First-principles data

BaCa2MnPHF4 (R3m, no. 160) was studied in r2SCAN meta-GGA, where its largest atomic magnetic moment equals 3.31 μB, its spontaneous magnetization equals 0.00 T and its magnetic energy difference ΔE = E_other − E_FM (lowest-energy other order) equals -200.4 meV per magnetic atom.